Task: estimate the PBEsol ΔSCF on r²SCAN geometries result for a nearest-neighbor Cl_{S}–Se_{S} pair in 2H-MoS2 (space group #194) (2H polytype, at the measured lattice, charge +1, atom: Mo with 4 S at 2.39 to 2.40 Å, 1 Cl at 2.46 Å and 1 Se at 2.52 Å, 2.5 Å from the defect) (remark: such values missed their lab check, which had only other elements).
Answer: core-level Mo 3d binding-energy shift (relative to the perfect crystal) 0.51 eV